CoBe₁₂ (space group I4/mmm) by r2SCAN => mean interband ε2 from 800 to 2500 nm 26
Mg2MnF6 (space group P42/mnm) by r2SCAN+U => shear modulus 44.0 GPa, Young's modulus 115 GPa, Poisson ratio 0.31, density 3.46 g/cm³, hydrostatic bulk modulus 101 GPa, universal anisotropy index 1.6